[PBE0] K2SrMgBi2 intermetallic in P-4m2: lowest optical phonon at the zone centre (negative if imaginary) = 46.44 cm⁻¹
[r2SCAN] Na7NbO6 in R3: lowest optical phonon at the zone centre (negative if imaginary) = 73.83 cm⁻¹, mean electronic relative permittivity = 3.151, long-wavelength refractive index (mean over directions) = 1.775, birefringence (extraordinary less ordinary index) = -0.025
[PBEsol] Na3TeF in Pm-3m: lowest optical phonon at the zone centre (negative if imaginary) = 107.8 cm⁻¹
[r2SCAN+D4] AlGa3O4 (aluminum gallium oxide) in C2: lowest optical phonon at the zone centre (negative if imaginary) = 99.09 cm⁻¹, mean electronic relative permittivity = 4.255, long-wavelength refractive index (mean over directions) = 2.063
[SevenNet-l3i5 (machine-learned potential)] RbMgAuSe2 (rubidium magnesium gold selenide) in P2/c: lowest optical phonon at the zone centre (negative if imaginary) = 15.65 cm⁻¹
[PBEsol] MgCdSSe in P3m1, -1% biaxial strain in the (0001) plane: lowest optical phonon at the zone centre (negative if imaginary) = 53.89 cm⁻¹, mean lattice thermal conductivity at 300 K = 7.643 W/(m K), lattice thermal conductivity across the c axis at 300 K = 8.444 W/(m K), lattice thermal conductivity along the c axis at 300 K = 6.043 W/(m K), mean lattice thermal conductivity at 300 K with a single isotope of each element = 7.859 W/(m K)
[SOGGA] PtPdSn4 intermetallic in P4/mmm: lowest optical phonon at the zone centre (negative if imaginary) = 70.53 cm⁻¹
[SevenNet-0 (machine-learned potential)] Al3GaS4Se2 in Cm: lowest optical phonon at the zone centre (negative if imaginary) = 58.30 cm⁻¹
[HSE06] RbTlPb2Cl6 (rubidium thallium lead chloride) in R3, fixed KTlPb2Cl6 cell: lowest optical phonon at the zone centre (negative if imaginary) = 36.55 cm⁻¹
[r2SCAN] BaSrAg4Ge2Si2 in Amm2: lowest optical phonon at the zone centre (negative if imaginary) = 52.30 cm⁻¹
[PBEsol] Ba3Mg4O7 (barium magnesium oxide) in Immm: lowest optical phonon at the zone centre (negative if imaginary) = -279.4 cm⁻¹
[PBEsol] Cs3NaTe (cesium sodium telluride) in Pm-3m: lowest optical phonon at the zone centre (negative if imaginary) = 10.42 cm⁻¹, birefringence (extraordinary less ordinary index) = 0.000
[r2SCAN] Mo2Ag2Cu in I4mm, +2.4% uniaxial strain along [001], other dimensions held: lowest optical phonon at the zone centre (negative if imaginary) = 70.01 cm⁻¹
[PET-MAD-S 1.6 (machine-learned potential)] Ta3Ir4Cu intermetallic in Pmmm: lowest optical phonon at the zone centre (negative if imaginary) = 61.80 cm⁻¹
[r2SCAN] CdHg2Zn2Te5 (cadmium mercury zinc telluride) in R3m: lowest optical phonon at the zone centre (negative if imaginary) = 17.16 cm⁻¹
[vdW-DF-cx] Ca2PtGaN in P4/mmm: lowest optical phonon at the zone centre (negative if imaginary) = 17.75 cm⁻¹
[PBEsol] Mg4CdZnO6 (magnesium cadmium zinc oxide) in P-3m1, uniaxial strain ε = -0.8% along [0001]: lowest optical phonon at the zone centre (negative if imaginary) = 74.71 cm⁻¹, lattice thermal conductivity across the c axis at 300 K = 10.50 W/(m K)
[PET-MAD-S 1.6+D3(BJ) (machine-learned potential)] InAl3S4 (indium aluminum sulfide) in P6_3mc: lowest optical phonon at the zone centre (negative if imaginary) = 15.43 cm⁻¹
[PBEsol] InGaMgO4 (indium gallium magnesium oxide) in R3m: lowest optical phonon at the zone centre (negative if imaginary) = 99.29 cm⁻¹
[MACE-MPA-0 (machine-learned potential)] Sc2SbAsO6 in R3m: lowest optical phonon at the zone centre (negative if imaginary) = 71.08 cm⁻¹
[LDA] SnHgSe2 in R3m: lowest optical phonon at the zone centre (negative if imaginary) = 26.99 cm⁻¹
[PBEsol] W in P6/mmm: lowest optical phonon at the zone centre (negative if imaginary) = -208.7 cm⁻¹
[GFN1-xTB (tight binding)] Al3PAs2 in I-4m2, +1.6% biaxial strain in the (110) plane: lowest optical phonon at the zone centre (negative if imaginary) = 62.03 cm⁻¹
[SevenNet-l3i5 (machine-learned potential)] CaPtN in P42/mmc: lowest optical phonon at the zone centre (negative if imaginary) = 59.25 cm⁻¹